trigonal Mo3Ta4W2 (P-3m1) by DFT-PBEsol → ΔEf -0.15 eV per atom
orthorhombic Pb3Si3Sn2 (Cmm2), +1% biaxial strain in the (001) plane by DFT-r2SCAN → D(E) averaged from about 0.2 eV below to about 0.2 eV above EF 0.111 states/eV per atom, strain energy 1.331 meV per atom, average in-plane stress (σxx + σyy)/2 (tensile > 0) 0.683 GPa
tetragonal BaLaTe2 (P4/mmm) by DFT-HSE06 → D(E) averaged from about 0.2 eV below to about 0.2 eV above EF 0.338 states/eV per atom, average band velocity magnitude at EF 7.569 10⁵ m/s
SiSTe (R-3m), -0.75% biaxial strain in the (0001) plane by optB86b-vdW → cell volume per atom 22.3 Å^3/atom